## diamond-cubic Ge (space group Fd-3m), H interstitial, at the measured lattice, charge -1
r2SCAN results
QTAIM charge of a single Ge atom 1.7 Å away from the defect centre: 0.27 e
⟨q_Bader⟩ over 3 Ge atoms at 2.6 Å from the defect centre: 0.04 e
⟨q_Bader⟩ over 3 Ge atoms at 2.8 Å from the defect centre: 0.00 e
⟨q_Bader⟩ over 3 Ge atoms at 3.0 Å from the defect centre: 0.01 e
QTAIM charge of a single Ge atom 4.4 Å away from the defect centre: -0.01 e
⟨q_Bader⟩ over 4 Ge atoms at 4.6 Å from the defect centre: 0.00 e

## α-Si3N4 (space group P31c), Ba on Si's site, on the 6c site with 4 N neighbours at a mean 1.74 Å
r²SCAN with HSE06 band edges results
remark: a further charge may be stable
highest stable charge state: 0.00 e
lowest value of q among the stable charge states: -2 e